Calculations on AlBNP (P3m1) (+0.5% uniaxial strain along [11-20]) with GGA-PBEsol yield a m_e* of 0.42 m₀.